Simulation summary

gaseous Si(OtBu)2, name: bis(tert-butoxo)silicon by binary-encounter-Bethe (BEB) theory on G0W0 levels//ωB97X-D3(BJ) (remark: not checked against measurements) => electron energy at the peak of the ionization cross section 75 eV
gaseous SrBr2, name: strontium dibromide by binary-encounter-Bethe (BEB) theory on G0W0 levels//ωB97X-D3(BJ) (remark: not checked against measurements) => electron energy at the peak of the ionization cross section 52 eV
gaseous Se(OEt), name: ethoxoselenium by binary-encounter-Bethe (BEB) theory on G0W0 levels//ωB97X-D3(BJ) (remark: not checked against measurements) => electron energy at the peak of the ionization cross section 72 eV
gaseous SiFI3, name: fluorotriiodosilane by binary-encounter-Bethe (BEB) theory on G0W0 levels//ωB97X-D3(BJ) (remark: not checked against measurements) => electron energy at the peak of the ionization cross section 58 eV
gaseous MgH2, name: magnesium dihydride by binary-encounter-Bethe (BEB) theory on G0W0 levels//ωB97X-D3(BJ) (remark: not checked against measurements) => electron energy at the peak of the ionization cross section 46 eV
gaseous AlH2(hmds), name: (bis(trimethylsilyl)amido)dihydridoaluminium by binary-encounter-Bethe (BEB) theory on G0W0 levels//ωB97X-D3(BJ) (remark: not checked against measurements) => electron energy at the peak of the ionization cross section 68 eV
gaseous ZnEt(nPr), name: ethyl(propyl)zinc by binary-encounter-Bethe (BEB) theory on G0W0 levels//ωB97X-D3(BJ) (remark: not checked against measurements) => electron energy at the peak of the ionization cross section 76 eV
gaseous Zn(acac)2, name: bis(acetylacetonato)zinc by binary-encounter-Bethe (BEB) theory on G0W0 levels//ωB97X-D3(BJ) (remark: not checked against measurements) => electron energy at the peak of the ionization cross section 86 eV
gaseous Te(SiMe3)F, name: fluoro(trimethylsilyl)tellurium by binary-encounter-Bethe (BEB) theory on G0W0 levels//ωB97X-D3(BJ) (remark: not checked against measurements) => electron energy at the peak of the ionization cross section 68 eV
gaseous SiMe2(SiH3), name: dimethyl(silyl)silicon by binary-encounter-Bethe (BEB) theory on G0W0 levels//ωB97X-D3(BJ) (remark: not checked against measurements) => electron energy at the peak of the ionization cross section 62 eV
gaseous AlH(SiH3), name: hydrido(silyl)aluminium by binary-encounter-Bethe (BEB) theory on G0W0 levels//ωB97X-D3(BJ) (remark: not checked against measurements) => electron energy at the peak of the ionization cross section 51 eV
gaseous InMe2(acac), name: (acetylacetonato)dimethylindium by binary-encounter-Bethe (BEB) theory on G0W0 levels//ωB97X-D3(BJ) (remark: not checked against measurements) => electron energy at the peak of the ionization cross section 78 eV